Simulation summary

formula  symmetry  theory  result
TiMnAs  Pnma  r2SCAN meta-GGA  Ti-3d N(EF) per eV per Ti atom 0.38; Mn-3d N(EF) per eV per Mn atom 0.30; As-4s N(EF) per eV per As atom 0.004; As-4p N(EF) per eV per As atom 0.031
Y7SbSe5  Cmcm  r2SCAN+rVV10  Y-4d N(EF) per eV per Y atom 0.73; Sb-5s N(EF) per eV per Sb atom 0.008; Sb-5p N(EF) per eV per Sb atom 0.058; Se-4p N(EF) per eV per Se atom 0.059
D1a Ni4Mo  -  r2SCAN meta-GGA  Mo-4d N(EF) per eV per Mo atom 0.94; Ni-3d N(EF) per eV per Ni atom 0.93
PtY  Cmcm, #63  r2SCAN meta-GGA  Y-4d N(EF) per eV per Y atom 0.84; Pt-5d N(EF) per eV per Pt atom 0.14
GaRhRuHf  F-43m, #216  r2SCAN meta-GGA  Hf-5d N(EF) per eV per Hf atom 0.051; Ru-4d N(EF) per eV per Ru atom 0.14; Rh-4d N(EF) per eV per Rh atom 0.095; Ga-4s N(EF) per eV per Ga atom 0.00; Ga-4p N(EF) per eV per Ga atom 0.024
Bi5Pd3Ca2  Cmc21, #36  r2SCAN+rVV10  Ca-3d N(EF) per eV per Ca atom 0.21; Pd-4d N(EF) per eV per Pd atom 0.19; Bi-6s N(EF) per eV per Bi atom 0.045; Bi-6p N(EF) per eV per Bi atom 0.40
LaVGe  P4/nmm  r2SCAN meta-GGA  La-5d N(EF) per eV per La atom 0.70; La-4f N(EF) per eV per La atom 0.057; V-3d N(EF) per eV per V atom 0.86; Ge-4s N(EF) per eV per Ge atom 0.008; Ge-4p N(EF) per eV per Ge atom 0.19
Rh7Ca4Sb6  Im-3m, #229  r2SCAN meta-GGA  Ca-3d N(EF) per eV per Ca atom 0.19; Rh-4d N(EF) per eV per Rh atom 0.48; Sb-5s N(EF) per eV per Sb atom 0.057; Sb-5p N(EF) per eV per Sb atom 0.26